{"formula": "NbMoSe2S2", "sg": "Pm", "case": "2 + 2 superlattice", "xc": "r2SCAN+D3(BJ)", "cell volume per atom [A^3/atom]": 19.6}
{"formula": "GeSiTi2Zr2", "sg": "C2/m, no. 12", "case": "2:2 superlattice", "xc": "PET-OMAD-S (machine-learned potential)", "Voigt–Reuss–Hill shear modulus [GPa]": 64.67, "Young's modulus (Voigt–Reuss–Hill average) [GPa]": 164.2}
{"formula": "indium aluminum nitride InAl2N3", "sg": "Imm2, no. 44", "xc": "PBEsol", "ΔHf [eV atom⁻¹]": -0.98}
{"formula": "CN2Ta4", "sg": "I-4m2, no. 119", "xc": "PET-OMat-S (machine-learned potential)", "ΔHf [eV atom⁻¹]": -0.86}
{"formula": "SnSb2Te4", "case": "sheet, two layers, parallel, Te over Sb", "xc": "PBE", "electron affinity (EA) [eV]": 4.26}
{"formula": "scandium tantalum niobium oxide Sc2TaNbO8", "sg": "P2, no. 3", "case": "1:1 superlattice", "xc": "LDA", "conduction-band effective mass [m0]": 1.89}
{"formula": "FeRuCo3Ni3 intermetallic", "sg": "P-4m2, no. 115", "case": "1:1 superlattice", "xc": "PET-OMat-S (machine-learned potential)", "ΔHf [eV atom⁻¹]": 0.05}
{"formula": "MnFeCo4Ni2 intermetallic", "sg": "P3m1, no. 156", "case": "2:2 superlattice", "xc": "r²SCAN", "DOS within ~0.4 eV of EF [states/eV per atom]": 0.748, "spin polarisation near the Fermi level [%]": -54.75, "largest atomic spin magnetic moment [μB]": 3.077}